MgO [Fm-3m], N on O's site next to Na on Mg's site, charge +1, spin 1/2, about Cs symmetry, nucleus: Mg with 5 O at 1.93 to 2.15 Å and 1 N at 1.97 Å, 1.97 Å from the atom with the most spin by hybrid DFT (HSE06) (remark: this charge is never the stable one; the isotropic part lacks core polarization) -> ²⁵Mg isotropic hyperfine coupling constant 2.41 MHz, anisotropic ²⁵Mg hyperfine coupling constant b (A∥ = a + 2b) -0.30 MHz